The (V_In + N_O) complex in c-indium(III) oxide (charge 0, spin 1, on the In site with 6 O at a mean 2.19 Å, about C1 symmetry, nucleus: In with 5 O at 2.12 to 2.16 Å, 3.42 Å from the atom with the most spin) was studied in HSE06 hybrid DFT (remark: the isotropic part lacks core polarization), where its smallest-magnitude principal value of the ¹¹⁵In hyperfine tensor equals 21.3 MHz, its principal ¹¹⁵In hyperfine coupling constant of intermediate magnitude equals 21.8 MHz and its largest-magnitude principal value of the ¹¹⁵In hyperfine tensor equals 31.0 MHz.